DFT results

Within PBE+D3, NiLiPO₄ in Pnma (remark: D3 may have made this false; the highest of several in any direction) is found to have a LO phonon at Γ of 1122 cm⁻¹.